TaYC₂ (No. 166), (101̄0) surface plane, 4.7 Å slab; DFT (LDA); work function 4.2 eV
PbMgO₂ (No. 99), 2D sheet, 2L; rev-vdW-DF2; cleavage energy 0.2 J/m²
cotunnite-type barium hydride, (100) surface plane, 6.6 Å slab; DFT-PBEsol; electron affinity 2.1 eV
Ni₂PtFe (No. 74); EAM (force field) (remark: without LO-TO splitting); highest zone-center phonon 281 cm⁻¹
wurtz-stannite SnCdLi₂S₄; DFT-r2SCAN; mean electronic relative permittivity 4.638; long-wavelength refractive index (mean over directions) 2.154
Co2ZrSi2 (Fmmm); DFT-PBE; volume 14 Å³ per atom
ZnCdMgTe₃ (No. 156), (112̄0) surface plane, 9.1 Å slab; PBEsol+D3; electron affinity 3.7 eV
WTiSi₄ (No. 38), (010) surface plane, 6.7 Å slab; DFT-PBEsol; mean distance to the nearest neighbour 2.514 Å; distance between the film's outermost nuclei 5.567 Å; shortest distance between two atoms 2.449 Å